Crystal & System & Functional & Remark & Rh 3d5/2 core-level binding energy relative to E$_{F}$ (calibrated against one experimental peak) [eV] & Rh 3d5/2 BE shift from the substrate signal [eV] & Rh 3d5/2 BE shift from the substrate line (initial-state part only) [eV] & Relaxation contribution to the Rh 3d5/2 chemical shift with respect to the substrate peak [eV] \\
\hline
bare Rh(111) & surface Rh atom (bonded to 9 Rh, and to Cl of the adsorbate; 0.1 Å above the adsorbate-free surface's top heavy atom) beside intact adsorbed SiMe3Cl, coverage 1.01 per nm² & r²SCAN ΔSCF on r²SCAN+rVV10 geometries & its lab check passed, but had no case like this; at best metastable, as a reacted form is lower & 306.92 & -0.30 & -0.38 & 0.08 \\